Computed values

Formula & Functional & Δz of Ga from the topmost clean-surface atoms (positive outward) [Å] & off-site displacement of Ga [Å] & Shortest Ga–Ru distance [Å] & Ga Bader charge [e] & Maximum atomic displacement d$_{max}$ in the host [Å] \\
\hline
single Ga dopant replacing a host atom 0.3 Å under the Ru(10$\bar{1}$1) surface & rev-vdW-DF2 & -0.03 & 0.27 & 2.64 & 0.28 & 0.07 \\